Simulation summary

Calculations on SiHCl3* → SiCl3* + H* on F-precovered, Si-terminated Mo3Si(110) (14.8 F/nm²) (1.35 nm² cell) with harmonic transition-state theory on r²SCAN+rVV10//rev-vdW-DF2 (remark: the same calculation in rev-vdW-DF2 missed its lab check on clean surfaces' barriers; the surface itself rearranges; the layer rearranges into a higher form than its reference, and a lower one may exist; the layer rearranges into a lower form than its reference; the layer has a lower arrangement that the search missed; counts from the reactant's rearranged layer; the top may be too high, as its layer is in a higher form than the reactant's; may include a further rebuilding of the surface; the barrier may be too low, as DFT didn't follow the whole path) yield a log10 of the backward rate constant in s⁻¹ (300 °C, per site at unit coverages) of 0.6.

Calculations on H2O2(a) → 2 OH(a) over Mo(110) with harmonic transition-state theory on rev-vdW-DF2 (remark: this method missed its lab check on barriers; no saddle, as the path falls straight to the products; a reactant or product has no intact minimum) yield a log10 of the backward rate constant in s⁻¹ (300 °C, per site at unit coverages) of -32.1.

Calculations on the reaction Co(acac)3* + H* → Co(acac)2* + Hacac* on Al/Co-terminated CoAl(110) (Hacac: acetylacetone (enol), acac: acetylacetonate) with harmonic transition-state theory on optB88-vdW//rev-vdW-DF2 (remark: the same calculation in rev-vdW-DF2 missed its lab check on barriers; the program warned about an electronic state; DFT didn't follow the whole path) yield a log10 of the backward rate constant in s⁻¹ (300 °C, per site at unit coverages) of -4.5.

With harmonic transition-state theory on r²SCAN+rVV10//rev-vdW-DF2, we obtain for CoCl2* dissociation to CoCl* and Cl* on the Co/Si-terminated CoSi(100) surface at a preadsorbed CH3 coverage of 6.8 nm⁻² (1.17 nm² cell) (remark: the same calculation in rev-vdW-DF2 missed its lab check on clean surfaces' barriers; the energy of spin polarization is rev-vdW-DF2's; the layer rearranges into a higher form than its reference, and a lower one may exist; the barrier may be too high, as the path starts above the reactants' lowest state; the slab's lower magnetic state isn't used) a log10 of the backward rate constant in s⁻¹ (300 °C, per site at unit coverages) of 3.2.